[r²SCAN+rVV10] AgIn3Te2Se3 in P1: mass density = 5.69 g cm⁻³, formation energy with respect to competing phases = 17 meV atom⁻¹, energy of cohesion = 3.19 eV per atom
[DFT (r2SCAN)] NaZr8Al2Bi4N4 in Pm: mass density = 7.41 g cm⁻³, energy of cohesion = 5.32 eV per atom, Fermi-level density of states = 0.414 per eV per atom
[r²SCAN+U+rVV10] CuMg(OH)4 in C2/c: mass density = 3.02 g cm⁻³, formation energy with respect to competing phases = 34 meV atom⁻¹
[r²SCAN+rVV10] Mg4Te3Se in I-42m: mass density = 3.70 g cm⁻³, formation energy with respect to competing phases = 15 meV atom⁻¹, energy of cohesion = 3.31 eV per atom
[r²SCAN+rVV10] CsBa3(CN2)(N3)F4 in P-42m: mass density = 4.43 g cm⁻³, formation energy with respect to competing phases = 18 meV atom⁻¹, energy of cohesion = 5.20 eV per atom
[r²SCAN+U] UTaO5 in Pbcm: mass density = 8.41 g cm⁻³, formation energy with respect to competing phases = 21 meV atom⁻¹
[r²SCAN+rVV10] Sc7In3S12 in P-1: mass density = 3.59 g cm⁻³, formation energy with respect to competing phases = 24 meV atom⁻¹, energy of cohesion = 5.21 eV per atom
[DFT (r2SCAN)] Ba2SnB6S12 in R-3: mass density = 2.94 g cm⁻³, formation energy with respect to competing phases = 5 meV atom⁻¹, energy of cohesion = 4.73 eV per atom
[DFT (r2SCAN)] In2(CN2)3 in P321: mass density = 3.81 g cm⁻³, formation energy with respect to competing phases = 34 meV atom⁻¹, energy of cohesion = 5.13 eV per atom
[DFT (r2SCAN)] Sc7ZrNiCuGe6 in P-1: mass density = 5.34 g cm⁻³, formation energy with respect to competing phases = 107 meV atom⁻¹, energy of cohesion = 4.87 eV per atom, Fermi-level density of states = 0.69 per eV per atom
[DFT (r2SCAN)] CsRbCa2TiTa2O10 in P2_1: mass density = 5.99 g cm⁻³, formation energy with respect to competing phases = 4 meV atom⁻¹, energy of cohesion = 6.30 eV per atom
[DFT (r2SCAN)] BiAs3O6 in P-1: mass density = 5.27 g cm⁻³, formation energy with respect to competing phases = 54 meV atom⁻¹, energy of cohesion = 4.04 eV per atom